Calculated properties

Crystal & Space group & Theory & Remark & Result & experiment \\
\hline
B1 LiBr & - & r2SCAN+D4 & - & highest zone-centre mode frequency (LO/TO splitting included) 339 1/cm; zone-center LO phonon frequency 339 1/cm & zone-centre LO phonon = 325 cm⁻¹ (NaCl type, infrared reflectivity oscillator fit) \\
alpha-Na3PS4 & - & r2SCANh & - & highest zone-centre mode frequency (LO/TO splitting included) 574 1/cm & - \\
rock salt PbSe & - & r2SCAN meta-GGA & - & highest zone-centre mode frequency (LO/TO splitting included) 145 1/cm; zone-center LO phonon frequency 145 1/cm & zone-centre LO phonon = 135 cm⁻¹ (Raman scattering) \\
B1 RbF & - & HSE06 hybrid DFT & - & highest zone-centre mode frequency (LO/TO splitting included) 263 1/cm; zone-center LO phonon frequency 263 1/cm & zone-centre LO phonon = 286 cm⁻¹ (infrared reflectivity oscillator fit) \\
monoclinic GaTe & - & revPBE & it relaxed far from the starting structure & highest zone-centre mode frequency (LO/TO splitting included) 264 1/cm & - \\
tetragonal SrMoO4 & - & DFT-LDA & - & highest zone-centre mode frequency (LO/TO splitting included) 919 1/cm & - \\
delafossite CuGaO2 & R-3m & r2SCAN meta-GGA & - & highest zone-centre mode frequency (LO/TO splitting included) 757 1/cm & - \\
cubic GaN & - & RPBE & - & highest zone-centre mode frequency (LO/TO splitting included) 676 1/cm; zone-center LO phonon frequency 676 1/cm & zone-centre LO phonon = 741 cm⁻¹ (zincblende, 300 K, Raman scattering) \\
β-MnS & F-43m & RPBE & - & highest zone-centre mode frequency (LO/TO splitting included) 311 1/cm; zone-center LO phonon frequency 311 1/cm & - \\
NaCl-type NaI & - & PBE0 & - & highest zone-centre mode frequency (LO/TO splitting included) 169 1/cm; zone-center LO phonon frequency 169 1/cm & zone-centre LO phonon = 176 cm⁻¹ (NaCl type) \\
c-Si & - & AM05 & the same as without the splitting, since it has no polar mode & highest zone-centre mode frequency (LO/TO splitting included) 509 1/cm & zone-centre LO phonon = 520 cm⁻¹ (single crystal, wafer substrate, Raman) \\
Na2Ti3O7 (sodium titanium oxide) & P21/m, No. 11 & revPBE & - & highest zone-centre mode frequency (LO/TO splitting included) 895 1/cm & - \\
cubic BAs & F-43m, No. 216 & revPBE & - & highest zone-centre mode frequency (LO/TO splitting included) 674 1/cm; zone-center LO phonon frequency 674 1/cm & zone-centre LO phonon = 714 cm⁻¹ (zinc blende, Raman scattering) \\
Ti2InC MAX phase & - & r2SCAN0 & the same as without the splitting, since it is a metal in r²SCAN0 & highest zone-centre mode frequency (LO/TO splitting included) 654 1/cm & - \\
KF & Fm-3m & DFT-LDA & - & highest zone-centre mode frequency (LO/TO splitting included) 339 1/cm; zone-center LO phonon frequency 339 1/cm & zone-centre LO phonon = 326 cm⁻¹ (cubic) \\
spinel ZnFe2O4 & - & r2SCAN+rVV10 & with HSE06's ε∞ & highest zone-centre mode frequency (LO/TO splitting included) 663 1/cm & - \\